DFT results

Ca2Ni2O5 in P4/mmm, +3.6% biaxial strain in the (110) plane / r²SCAN / unit-cell parameter a: 3.701 Å / c-axis lattice parameter: 7.643 Å / calculated density: 4.410 g cm⁻³ / average nearest-neighbor distance: 2.018 Å / minimum first-shell coordination distance d_min of Ni: 1.876 Å / distance from nickel to the furthest atom in its first coordination sphere: 1.912 Å
Pt2Ni3TiAl6 in Amm2, +2.25% uniaxial strain along [100] / SevenNet-0 (machine-learned potential) (remark: doubtful: it relaxed to a cell whose proportions differ from the given one's by over 8%) / volume: 14 A^3/atom
Cu2Fe5Pd in Imm2, orthorhombic / r²SCAN / net magnetization: 1.8 μB/atom
Fe5Pt4Mn in P4/mmm, tetragonal / LDA / computed band gap: 0.0 eV
Nb3Mo5 in Imm2 / GGA-PBEsol / lowest zone-center optical phonon frequency (negative if imaginary): 106.6 cm⁻¹
Au4Ni2Li3 in C2/m, monoclinic / HSE / E_form: -0.2 eV per atom
Ba2FePtO6 in Fm-3m, +0.8% biaxial strain in the (110) plane / MACE-MPA-0 (machine-learned potential) / strain energy Es: 1.375 meV per atom / ⟨σ∥⟩ (tension positive): 2.015 GPa
Li2CdIn in F-43m, cubic / GGA-PBEsol (remark: without LO-TO splitting) / highest Γ-point phonon frequency: 320 cm⁻¹